Simulation summary

| Compound | Symmetry | Method | Remark | Energy of formation [eV/atom] |
|---|---|---|---|---|
| InTiSeS | #160 | hybrid DFT (HSE06) | doubtful: it includes the strain energy of another functional's geometry | -1.01 |
| Mo2TiS3Se3 | R3 | r²SCAN+rVV10 | - | -0.89 |